Simulation summary

PbSr4Se5 in No. 87, (1 0 0) slab, 9.8-Å-thick slab / BEEF-vdW (remark: doubtful: it includes the strain energy of another functional's geometry) / surface energy: 0.51 J/m²
BaCdO2 in Pnma, (001) surface, 11.9 Å film / r²SCAN / surface energy: 0.92 J/m²
AgAu2Mn in No. 119, (1 0 0) slab, 8.0-Å-thick slab / HSE (remark: doubtful: it includes the strain energy of another functional's geometry) / surface energy: 1.08 J/m²
Sc5SeS5 in No. 12, (1 0 0) slab, 16.4-Å-thick slab / GGA-PBEsol / surface energy: 1.58 J/m²
VMo6 in R-3m, (10-11) surface, 11.2 Å film / HSE12s (remark: doubtful: it includes the strain energy of another functional's geometry) / surface energy: 3.53 J/m²
Sc3Se2S in No. 71, (0 0 1) slab, 22.8-Å-thick slab / r2SCAN+SOC / surface energy: 0.75 J/m²
CuCoLa2O6 in No. 148, (11-20) slab, 8.2-Å-thick slab / r2SCAN+rVV10 (remark: doubtful: it includes the strain energy of another functional's geometry) / surface energy: 1.24 J/m²
InZnBa2 in No. 225, (1 1 0) slab, 11.6-Å-thick slab / PET-MAD-S 1.6 (machine-learned potential) / surface energy: 0.44 J/m²
NiCu3 in I4/mmm, (100) surface, 8.9 Å film / PET-OMat-S (machine-learned potential) / surface energy: 1.83 J/m²
delta-Al3Pd2 in No. 164, (10-10) slab, 14.6-Å-thick slab / HSE (remark: doubtful: it includes the strain energy of another functional's geometry) / surface energy: 1.91 J/m²
Pd2ScMg2 in No. 164, (10-10) slab, 11.7-Å-thick slab / GGA-PBEsol / surface energy: 1.33 J/m²
Cd5SSe2Te2 in No. 8, (0 1 0) slab, 6.6-Å-thick slab / HISS (remark: doubtful: it includes the strain energy of another functional's geometry) / surface energy: 0.34 J/m²